Simulation summary

When the reaction PH2C(CH3)3(g) → PHC(CH3)3* + H* (dissociative adsorption) at the two atoms of one dimer (bare Si and bare Si) on Si(001)-(2×1) with all other surface sites capped by H (surface cell area 2.36 nm²) is calculated with r²SCAN+rVV10, the d(P–Si) at the TS (bond formed) is 2.27 Å, the d(H–Si) at the TS (bond formed) is 2.10 Å, the transition-state interatomic distance of the P–H bond broken in the reaction is 1.56 Å and the lower bound on the magnitude of the imaginary frequency at the transition state is 808 cm^-1.